Crystal	System	Theory	Remark	Result
clean Rh(100) surface after uptake of 13.9 S atoms/nm²	reaction H2S(g) → S(surface) + H2(g), 1.15 nm² cell	rev-vdW-DF2//r²SCAN+rVV10	r2SCAN+rVV10 missed its lab check; a rebuilt layer, which a real surface needn't reach; r2SCAN+rVV10's magnetism here may be an artefact	mean ΔE_rxn from zero up to this coverage -1.49 eV
GaN(0001) with a mixed termination of 75% Ga–NH2 and 25% Ga–NH3, after Br replaces 8.6 × 10¹⁴ NH2 per cm²	reaction NH2(surface) + HBr(g) → Br(surface) + NH3(g), 1.05 nm² cell	HSE06//r²SCAN+rVV10	not checked against measurements; a rebuilt layer, which a real surface needn't reach; the polar slab has an unscreened field	mean ΔE_rxn from zero up to this coverage -0.64 eV
initially bare InP(110), after adsorbing 10.9 I per nm²	reaction 1/2 I2(g) → I(surface), 1.47 nm² cell	HSE06//r²SCAN+rVV10	r2SCAN+rVV10 missed its lab check on metals; a rebuilt layer, which a real surface needn't reach	mean ΔE_rxn from zero up to this coverage -0.72 eV; avg. reaction energy, initial coverage 8.2 nm⁻², final coverage as stated -0.04 eV
pristine rutile TiO2(110) after substitution of 2 Br for each of 5.2 O/nm²	reaction O(surface) + 2 HBr(g) → 2 Br(surface) + H2O(g), 1.15 nm² cell	RPA@PBEsol//r²SCAN+rVV10	not checked against measurements; a rebuilt layer, which a real surface needn't reach; sensitive to the slab's thickness	mean ΔE_rxn from zero up to this coverage -0.45 eV
initially bare rutile SnO2(110), after adsorbing 4.7 H per nm²	reaction 1/2 H2(g) → H(surface), 1.29 nm² cell	RPBE//r²SCAN+rVV10	not checked against measurements; a rebuilt layer, which a real surface needn't reach; electrons probably enter the slab's conduction band, so it's sensitive to the cell and method; sensitive to the slab's thickness	mean ΔE_rxn from zero up to this coverage -0.76 eV; avg. reaction energy, initial coverage 3.1 nm⁻², final coverage as stated -0.31 eV
initially bare 4H-SiC(11-20), after adsorbing 14.9 S per nm²	reaction 1/2 S2(g) → S(surface), 1.07 nm² cell	RPBE//r²SCAN+rVV10	r2SCAN+rVV10 missed its lab check on metals; a rebuilt layer, which a real surface needn't reach	mean ΔE_rxn from zero up to this coverage -0.98 eV; avg. reaction energy, initial coverage 7.5 nm⁻², final coverage as stated -0.22 eV
initially bare Ir(100), after adsorbing 3.4 N per nm²	reaction NH3(g) → N(surface) + 3/2 H2(g), 1.18 nm² cell	rev-vdW-DF2//r²SCAN+rVV10	r2SCAN+rVV10 missed its lab check; a rebuilt layer, which a real surface needn't reach	mean ΔE_rxn from zero up to this coverage 0.56 eV
clean Ag(111) surface after uptake of 20.8 O atoms/nm²	reaction H2O(g) → O(surface) + H2(g), 0.86 nm² cell	r²SCAN+rVV10	this method missed its lab check; a rebuilt layer, which a real surface needn't reach; the slab may be too thin	mean ΔE_rxn from zero up to this coverage 2.00 eV